DFT results

crystal & space group & case & functional & remark & vacuum work function [eV] \\
\hline
intermetallic Zr$_2$Ta$_2$Rh & I4/mmm & (1 1 0) facet, 4.7 Å slab & HSE06 & - & 4.22 \\
intermetallic Fe$_2$Co$_2$Ni & R3m & (11$\bar{2}$0) facet, 7.4 Å slab & PBEsol & - & 4.33 \\
tin telluride Sn$_2$Te$_3$ & Pnma & 2D form, 1 ML & rev-vdW-DF2 & - & 5.17 \\
Ta5NbW6 & Immm & (001) surface, 6.8 Å film & HSE06 & doubtful: the k-mesh, or the interpolation on it, may be too coarse & 4.95 \\
Nb6CN2 & - & (10-10) film, about 9 Å thick (on the ordered crystal's own axes), with W for the outermost Nb & HSE06 & - & 4.41 \\
zirconium titanium molybdenum nitride Zr$_2$Ti$_4$MoN$_7$ & C2/m & (0 0 1) facet, 13.5 Å slab & r2SCAN & - & 2.19 \\
intermetallic NbMnRuIr & F$\bar{4}$3m & (1 1 0) facet, 8.7 Å slab & LDA & - & 4.89 \\
IrRh & Pmmn & (100) surface, 12.1 Å film & r2SCAN+SOC & - & 4.71 \\
Hf$_3$Zr$_2$CN$_4$ & I4/mmm & (1 1 0) facet, 9.1 Å slab & r2SCAN & - & 2.11 \\
intermetallic Sc$_2$PdGa$_3$ & P6$_3$/mmc & (10$\bar{1}$0) facet, 13.7 Å slab & PBEsol & - & 3.58 \\
Zr$_8$CN$_2$ & C2/m & (0 1 0) facet, 3.8 Å slab & r2SCAN & - & 3.33 \\
hafnium indium gallium nitride Hf$_4$InGaN$_2$ & P$\bar{6}$m2 & (11$\bar{2}$0) facet, 4.8 Å slab & PBEsol & - & 3.63 \\
intermetallic Nb$_3$V$_4$Sn$_2$ & P$\bar{3}$m1 & (11$\bar{2}$0) facet, 6.7 Å slab & LDA & - & 4.22 \\
intermetallic Ni$_3$Au$_2$In$_2$ & R$\bar{3}$m & (0001) facet, 13.3 Å slab & r2SCAN+rVV10 & - & 4.58 \\
BaYZn2Ge2 & P-3m1 & (11-20) surface, 6.4 Å film & HSE06 & - & 3.63 \\
intermetallic SrLaAgIn & - & slab model of the (110) surface, approximately 8 Å thick, with Zn on the outermost In sites & r2SCAN & - & 2.80 \\
Mg4AgGa5 & P4/mmm & (110) surface, 8.4 Å film & HSE06 & - & 3.94 \\
Hf$_2$TiSe$_2$Te$_4$ & C2/m & 2D form, 2 ML & vdW-DF3-opt2 & - & 5.11 \\
intermetallic Ru$_4$CuAl$_5$ & - & slab model of the (110) surface, ~9 Å thick ({310} of the parent cubic lattice), outermost Ru replaced by Ir & r2SCAN & - & 4.50 \\
strontium nickel germanide SrNiGe$_2$ & Cmmm & (1 0 0) facet, 8.3 Å slab & HSE06 & doubtful: the cells may differ in a second way, such as a distortion that only some of them made, so their differences needn't come from the stated change & 3.70 \\
intermetallic Zr$_4$Mn & I4/m & (1 0 0) facet, 11.7 Å slab & HSE06 & - & 3.49 \\
Si$_4$C & I4$_1$/amd & (1 0 1) facet, 10.4 Å slab & HSE12s & - & 5.23 \\
intermetallic Ir$_3$Ni & P$\bar{6}$m2 & (11$\bar{2}$0) facet, 8.1 Å slab & r2SCAN+SOC & - & 4.89 \\
intermetallic NbVRu$_2$ & P4/mmm & (1 1 0) facet, 6.2 Å slab & r2SCAN & - & 4.66 \\